Task: estimate the PBE+D3 result for ordered Mg0.5Zn0.5Te (P3m1).
Answer: calculated band-gap energy 1.5 eV

Q: What does revPBE give for monoclinic aluminum niobate (uniaxial [100] strain of -2.4%)?
A: The V/N is 12 A^3/atom.

Task: estimate the PBEsol result for CdSnPbBr6 (P312) (8 GPa).
Answer: cell length a 6.740 Å, unit-cell edge length c 6.223 Å, density ρ 6.225 g/cm³, ⟨dNN⟩ 2.687 Å and average of the 6 shortest interatomic distances from the Cd site 2.640 Å

Q: What does PBE+D3(BJ) give for In3GaSe3S (P3m1) (+1.6% (0001) biaxial strain, out-of-plane dimension fixed)?
A: The E(ε) − E(0) is 3.678 meV per atom and the mean in-plane stress σ∥ (positive = tensile) is 1.387 GPa.